Computed values

diamond-cubic Ge (Fd-3m) by GGA-PBEsol (remark: the host's gap nearly or wholly closes in this functional) -> Ge–Ge stretching force constant for the 4 nearest Ge neighbors 6.6 eV/Å²